Computed values

According to rVV10, rhombohedral Mg2HgI4 [R-3m] has a formation energy from the elements of -1.2 eV atom⁻¹.